First-principles data

Within DFT (r2SCAN), CuZnW2O8 [#2] is found to have a ρ of 7.87 g/cm^3, an E_hull (compound itself excluded from the hull) of 7 meV per atom and a cohesive energy (E_coh) of 5.63 eV/atom.
Within r²SCAN+rVV10, BaY2O4 [#62] is found to have a ρ of 5.83 g/cm^3, an E_hull (compound itself excluded from the hull) of -38 meV per atom and a cohesive energy (E_coh) of 6.82 eV/atom.
TiNi7 [#123] was studied in DFT (r2SCAN), where its ρ equals 8.68 g/cm^3, its E_hull (compound itself excluded from the hull) equals 51 meV per atom, its cohesive energy (E_coh) equals 4.84 eV/atom and its density of states at the Fermi level equals 1.20 per eV per atom.
Within DFT (r2SCAN), Li3BN2 [P42/mnm] is found to have a ρ of 1.78 g/cm^3, an E_hull (compound itself excluded from the hull) of -200 meV per atom and a cohesive energy (E_coh) of 4.37 eV/atom. Experimentally, Li3BN2 (α, tetragonal, P42212) has a density of 1.747 g/cm³ (calculated from X-ray cell).
Within DFT (r2SCAN), B2 RhGa [Pm-3m] is found to have a ρ of 10.59 g/cm^3, an E_hull (compound itself excluded from the hull) of -59 meV per atom, a cohesive energy (E_coh) of 4.87 eV/atom and a density of states at the Fermi level of 0.30 per eV per atom.
Within r²SCAN+rVV10, Sr2ZnGe2OS6 [#113] is found to have a ρ of 3.62 g/cm^3, an E_hull (compound itself excluded from the hull) of -40 meV per atom and a cohesive energy (E_coh) of 4.38 eV/atom. In the lab, it shows a density of 3.588 g/cm³ (tetragonal, X-ray density).
HgZn4S5 [R3m] was studied in r²SCAN+rVV10, where its ρ equals 5.05 g/cm^3, its E_hull (compound itself excluded from the hull) equals 30 meV per atom and its cohesive energy (E_coh) equals 3.08 eV/atom.
Within r²SCAN+U, Gd3FeO6 [#36] is found to have a ρ of 7.45 g/cm^3 and an E_hull (compound itself excluded from the hull) of 9 meV per atom.
Within r²SCAN+rVV10, Zn5Se4S [#160] is found to have a ρ of 5.14 g/cm^3, an E_hull (compound itself excluded from the hull) of 8 meV per atom and a cohesive energy (E_coh) of 3.08 eV/atom.
Within r²SCAN+rVV10, Ag2CdGeTe2Se2 [#5] is found to have a ρ of 5.92 g/cm^3, an E_hull (compound itself excluded from the hull) of 34 meV per atom and a cohesive energy (E_coh) of 3.01 eV/atom.
calcite-type ScBO3 was studied in DFT (r2SCAN), where its ρ equals 3.44 g/cm^3, its E_hull (compound itself excluded from the hull) equals -18 meV per atom and its cohesive energy (E_coh) equals 7.02 eV/atom. When it is measured, the density is 3.45 g/cm³ (calcite type).
CrNbO5 [#85] was studied in r²SCAN+U+rVV10, where its ρ equals 4.20 g/cm^3, its E_hull (compound itself excluded from the hull) equals 104 meV per atom and its density of states at the Fermi level equals 0.30 per eV per atom.
Rh3Bi2S2 [I213] was studied in DFT (r2SCAN), where its ρ equals 9.32 g/cm^3, its E_hull (compound itself excluded from the hull) equals 25 meV per atom, its cohesive energy (E_coh) equals 4.24 eV/atom and its density of states at the Fermi level equals 0.57 per eV per atom.
CuGeSiP3 [#8] was studied in r²SCAN+rVV10, where its ρ equals 3.88 g/cm^3, its E_hull (compound itself excluded from the hull) equals 6 meV per atom, its cohesive energy (E_coh) equals 4.14 eV/atom and its density of states at the Fermi level equals 0.04 per eV per atom.
HfBe2 [#191] was studied in DFT-PBEsol, where its ρ equals 8.48 g/cm^3, its E_hull (compound itself excluded from the hull) equals 20 meV per atom and its density of states at the Fermi level equals 0.54 per eV per atom. Measurements on HfBe2 (P6/mmm) find a density of 8.322 g/cm³ (X-ray density).
Within r²SCAN+U, Cu2Zn3(PO4)4 [#1] is found to have a ρ of 4.08 g/cm^3 and an E_hull (compound itself excluded from the hull) of 105 meV per atom.
Al23B50 [#2] was studied in DFT (r2SCAN), where its ρ equals 3.09 g/cm^3, its E_hull (compound itself excluded from the hull) equals -21 meV per atom, its cohesive energy (E_coh) equals 5.44 eV/atom and its density of states at the Fermi level equals 0.09 per eV per atom.
Si8Te7Se [#160] was studied in r²SCAN+rVV10, where its ρ equals 5.08 g/cm^3, its E_hull (compound itself excluded from the hull) equals 341 meV per atom and its cohesive energy (E_coh) equals 3.45 eV/atom.